hexagonal silicon carbide (P63mc, no. 186), interstitial C at the core of the basal 90° Shockley partial dislocation with Si core atoms, 4H polytype, Burgers vector 1/3⟨1-100⟩, line along ⟨11-20⟩, glide plane (0001), core structure: glide set, with the double-period reconstruction, one defect per 12.3 Å of line; r²SCAN; ΔV_rel (bulk, q = 0) 13.3 Å3
monoclinic hafnium oxide (P21/c, no. 14), Au(Hf), charge-state-specific ground-state geometry; DD-r²SCAN (remark: not checked against measurements); relaxation volume at charge +1, Fermi level at the top of the valence band 0.0 Å3; ΔV_rel (q = +1, EF = EC) 1.2 Å3; ∂E^f/∂ε_biax, (001) plane, tensile ε > 0, q = +1, EF = VBM 105 meV/%; rate of change of formation energy with axial tensile strain, stress applied along [100] only, charge +1, electron chemical potential at the valence band maximum 23 meV/%
silicon-I, Mn(i), at the lowest point of the migration energy curve; GGA-PBEsol (remark: the same calculation in r2SCAN missed its lab check); relaxation volume at charge +1, Fermi level at the top of the valence band 2.9 Å3; ΔV_rel (q = +1, EF = EC) -0.1 Å3
InGaZnO4 (P2/m), Zn on In's site, with its cations ordered, in its lowest form at each charge; DD-r²SCAN (remark: not checked against measurements); relaxation volume at charge +1, Fermi level at the top of the valence band -0.9 Å3; ΔV_rel (q = +1, EF = EC) 2.8 Å3